Simulation summary

PET-MAD-S 1.6 (machine-learned potential) predicts that BAl4As4Sb [I-4m2] has a C44 of 55.42 GPa, a Poisson's ratio from the Hill-averaged bulk and shear moduli of 0.248, a Vickers hardness (empirical model) of 6.510 GPa, a speed of sound (longitudinal, polycrystalline) of 5.638 km/s, a polycrystalline shear wave velocity of 3.264 km/s and a θ_D from elastic constants of 384.0 K. PBEsol gives TeO2 [Fdd2] (+3% shear strain between [100] and [010]) (remark: doubtful: it relaxed to a cell whose proportions differ from the given one's by over 8%) an energy difference ΔE with respect to the unstrained lattice of 4.353 meV per atom and a shear stress τ of 3.011 GPa. PBEsol predicts that Rb2CdZnF6 [Fm-3m] has a volume per atom of 15 Å^3/atom. HSE06 gives NbRuMo4 [Cmm2] an E_form of 0.1 eV/atom.